DFT results

## Ba2Bi3 intermetallic in Immm
r2SCAN+rVV10 results
visible light transmission (VLT) through a 10 nm film: 29 %

## zinc monoantimonide in Imm2
r2SCAN+rVV10 results
visible light transmission (VLT) through a 10 nm film: 40 %